Computed values

When the reaction [C6H5N]H* + AlMe3 → [C6H5N]AlMe2* + CH4 (AlMe3 = trimethylaluminium) at a full inhibitor layer of aniline (bound by aniline → C6H6N* + ½ H2; 2.7 per nm²) on bare W(110) surface (1.48 nm² slab cell, gas phase at 10 Pa) is calculated with transition-state theory on r2SCAN+rVV10 (remark: not checked against measurements; with estimated vibrations), the log10 of the attempt frequency for reaction from the adsorbed state in s⁻¹ at 250 °C is 13.1.
We ran transition-state theory on r2SCAN+rVV10 on the reaction Si2H6 → SiH2(SiH3)* + H* on amorphous HfO₂ with 6.7×10¹⁴ OH/cm² (1.19 nm² slab cell, gas phase at 10 Pa) (remark: this method missed its lab check on sticking probabilities; a lower path may exist; one patch of a glass that a learned potential made; other bonds change too; the saddle may be that of another motion; with estimated vibrations) and found that its log10 of the attempt frequency for reaction from the adsorbed state in s⁻¹ at 250 °C is 10.7 and its lg(k/s⁻¹) for the reaction starting from the adsorbed state, 250 °C is 2.9.
We ran transition-state theory on r2SCAN+rVV10 on the reaction [C6H6N]* + Ru(dmpd)2 → dmpd* + [C6H6N]Ru(dmpd) (Ru(dmpd)2 = bis(2,4-dimethylpentadienyl)ruthenium) at a full inhibitor layer of aniline (bound by aniline → C6H6N* + ½ H2; 5.4 per nm²) on bare Cu(111) surface (1.48 nm² slab cell, gas phase at 10 Pa) (remark: not checked against measurements; a surface atom is drawn up, over an unknown barrier; an inhibitor lifts off the surface, over an unknown barrier; from a constrained structure, not a true saddle; with estimated vibrations) and found that its log10 of the attempt frequency for reaction from the adsorbed state in s⁻¹ at 250 °C is 14.4 and its lg(k/s⁻¹) for the reaction starting from the adsorbed state, 250 °C is -20.8.
When the reaction Ru(cymene)(chd) → Ru(cymene)* + chd* (Ru(cymene)(chd) = (1,3-cyclohexadiene)(p-cymene)ruthenium) at a full inhibitor layer of butanethiol (bound by BuSH → C4H9S* + ½ H2; 5.6 per nm²) on bare TiN(100) (1.78 nm² cell, gas at 10 Pa) is calculated with transition-state theory on r2SCAN+rVV10 (remark: not checked against measurements; a structure isn't fully relaxed; a surface atom is drawn up, over an unknown barrier; from a constrained structure, not a true saddle; its electronic state is in doubt; the inhibitors move aside, over an unknown barrier; the reference layer relaxed to a lower form; the top may be a constrained point on the way into the layer; with estimated vibrations), the log10 of the attempt frequency for reaction from the adsorbed state in s⁻¹ at 250 °C is 12.6 and the lg(k/s⁻¹) for the reaction starting from the adsorbed state, 250 °C is -70.4.